BaZnCu in P-6m2, no. 187, on the lattice of BaAuCu by r2SCAN => phonon-limited in-plane resistivity ρ<sub>ab</sub> at 300 K 22.75 micro-ohm cm, phonon-limited electrical resistivity ρ<sub>c</sub> at 300 K 34.16 micro-ohm cm, dimensionless electron–phonon coupling λ<sub>el</sub>-ph 0.514, electronic mean free path ℓ at 300 K 5.869 nm